First-principles data

When the etch step (*O)3Si(CH3) + H2O(g) → (*O)3Si(OH) + CH4(g) (H2O replacing CH3) on low-cristobalite SiO2(101) carrying 4.9 single silanol (≡Si–OH) sites per nm² (lateral cell size: 1.63 nm²) is calculated with transition-state theory on HSE06-D3(BJ)//r2SCAN+rVV10 with a CCSD(T) cluster correction (remark: r2SCAN+rVV10 missed its lab check on barriers), the log10 of the elementary-step rate per free surface site in s⁻¹ from the gas at p = 1 Torr and T = 250 °C is -16.3, the log10 of the elementary-step rate per free surface site in s⁻¹ from the gas at p = 1 Torr and T = 600 °C is -8.9, the log base 10 of the per-second reaction rate constant of the adsorbed species at 25 °C is -29.9, the log base 10 of the per-second reaction rate constant of the adsorbed species at 250 °C is -11.9 and the log base 10 of the per-second reaction rate constant of the adsorbed species at 600 °C is -2.3.
When the etch step (*Si)GeH3 + H2O(g) → *SiH + GeH3(OH)(g) (H2O breaking the last Ge-Si back bond) on hydrogen-terminated silicon (111) with one Si-H bond per top-layer atom (lateral cell size: 1.15 nm²) is calculated with transition-state theory on HSE06-D3(BJ)//r2SCAN+rVV10 with a ωB97M-V cluster correction (remark: r2SCAN+rVV10 missed its lab check on barriers), the log10 of the elementary-step rate per free surface site in s⁻¹ from the gas at p = 1 Torr and T = 25 °C is -28.9, the log10 of the elementary-step rate per free surface site in s⁻¹ from the gas at p = 1 Torr and T = 250 °C is -15.6, the log10 of the elementary-step rate per free surface site in s⁻¹ from the gas at p = 1 Torr and T = 600 °C is -8.4 and the log base 10 of the per-second reaction rate constant of the adsorbed species at 25 °C is -22.7.